| Crystal | Functional | Remark | Formation energy (reference species: CH4(g), H2(g)) [eV] |
|---|---|---|---|
| CHCHCHCHCCH/Ir(100) | optB88-vdW//rev-vdW-DF2 | the same calculation in rev-vdW-DF2 missed its lab check | 4.08 |